stishovite (SiO2) (space group P42/mnm) | DFT (PBE) | structural energy difference relative to the P41212 form: 193.4 meV/atom
CO2 (space group #181) | r2SCAN meta-GGA | structural energy difference relative to the P41212 form: 260.8 meV/atom
SnF2 (space group #92), initialized in the P212121 phase | PET-OMat-S (machine-learned potential) | structural energy difference relative to the P41212 form: 0.00 meV/atom
TeO2 (space group #19) | DFT (PBEsol) | structural energy difference relative to the P41212 form: 8.90 meV/atom